At the ωB97M-V//ωB97X-D3(BJ) level, the gas-phase dissociation AuMe(N2)⁺ → Au(N2) + CH3⁺ (remark: not checked against measurements; a ligand is only loosely held, with no true bond) shows a ΔE of dissociation at 0 K of 3.81 eV.
At the r²SCAN+rVV10 level, polar orthorhombic (Pca21) ZrO2 with Y on 6.25% of the cation sites, Sc on 6.25% of the cation sites and compensating vacancies on 3.12% of the O sites (stress-free, one quasi-random Zr28Y2Sc2O62 cell) (remark: not checked against measurements; a more distorted form of the stress-free polar phase is lower) shows a theoretical band gap (counting any defect levels) of 3.99 eV.
According to RPBE, a single Ru adatom on two layers of pseudomorphic Ni on Co(0001) (remark: the added element's arrangement is assumed) has a nearest-neighbor Ni distance at the lowest-energy site of 2.34 Å, an adatom height at the lowest-energy site, relative to the outermost atom of the clean surface of 1.80 Å, a net Bader charge at the lowest-energy adsorption site of 0.06 e, an adatom spin moment magnitude (Hirshfeld) at the preferred adsorption site of 2.45 Bohr magnetons and an E(hcp) − E(fcc) of -0.047 eV.
According to RPBE, a vacancy of Fe in bcc Fe [Im-3m] (remark: this method missed its lab check) has a formation energy relative to the unstrained crystal at -1.5% hydrostatic volume strain of -36 meV, a formation energy relative to the unstrained crystal at +1.5% hydrostatic volume strain of 15 meV, a change in defect formation energy at -2% biaxial strain in the (110) plane of -93 meV, a change in defect formation energy at +2% biaxial strain in the (110) plane of -12 meV, a formation energy change ΔE_form (uniaxial stress ∥ [100], -1% strain) of -9 meV and a formation energy change ΔE_form (uniaxial stress ∥ [100], +1% strain) of 2 meV.
At the ωB97M-V/SMD//B3LYP-D4 level, the aqueous cleavage of the Si-O bond of Si(OSiH3)(OH)F-OSiH3 (a cluster model of SiO2) by water (helped by H3PO4) (3 further explicit waters, etchant at 1 mol/L, associative path) (remark: this method missed its lab check) shows a product-complex free energy at 25 °C, referenced to the free reactants of 28.7 kJ/mol.
According to ωB97M-V//ωB97X-D3(BJ), the gas-phase dissociation NO3⁺ (in loosely held pieces) → NO2 + O⁺ (parent molecule: the neutral radical of the nitrato ligand) (remark: not checked against measurements; unsure, as CCSD(T) disagrees) has a ΔE of dissociation at 0 K of 4.35 eV.
According to PBE0-D3(BJ), the gas-phase reaction Pd(triaz)2 → Pd(triaz) + triaz (triaz: 1,3-diisopropyltriazenido) (remark: not checked against measurements) has a bond dissociation energy at 298 K (as an enthalpy) of 306.3 kJ/mol and a reaction entropy change at 298 K, 1 bar of 243 J/(mol K).
According to r²SCAN+rVV10, the removal of one surface atom as H2O(g) on initially bare amorphous InGaZnO4, after adsorbing 3.4 H per nm² (1.16 nm² cell) (remark: not checked against measurements; a rebuilt layer, which a real surface needn't reach; an upper bound; one patch of a glass that a learned potential made) has an E_rem, lowest value among the sites found, any ligands sourced from the surface of 2.11 eV.
At the rev-vdW-DF2 level, the band of the Ge-H stretch of GeH bonded to three Ge (one mode per cell) at the reacting site before the step Ge-H* + HfCl4 → Ge-Cl* + HfHCl3 on 2×1-reconstructed (100) face of germanium with one hydrogen atom chemisorbed on every dimer atom (supercell cross-section 1.3 nm²) shows a bond length averaged over the stretching bonds of 1.557 Å.
According to ωB97X-D3(BJ), the gas-phase reaction SiCl(CH3)3 + SiF(OH)(OSiH3)2 → Si(CH3)3(OSiF(OSiH3)2) + HCl (second reactant: a molecular model of a silanol beside a fluoride; surface modeled: silica) has a new Si–O bond length in the first product of 1.67 Å, a Mayer bond order of the new Si-O bond in the first product of 1.02, a Hirshfeld (stockholder) charge on the silicon atom at the site of reaction in the first product of 0.46 e, a length of the new hydrogen–chlorine bond in the second reaction product of 1.28 Å and a BO_Mayer(H–Cl) of the new bond in product 2 of 0.99.
At the scalar-relativistic PBE0 level, an isolated pair of neutral Ca and Tl atoms (lowest electronic state found, head-on collision, by centre-of-mass energy) (remark: not checked against measurements) shows a distance of closest approach at 300 eV of 0.884 Å, a distance of closest approach at 1000 eV of 0.642 Å and a distance of closest approach at 3000 eV of 0.4519 Å.
According to DD-RSH-CAM, C on Y's site in YAl3N4 [Cm] (an ordered alloy) (remark: this method missed its lab check) has an ε(+1/-1) − Ev of 3.46 eV and an Ec − ε(+1/-1) of 0.81 eV.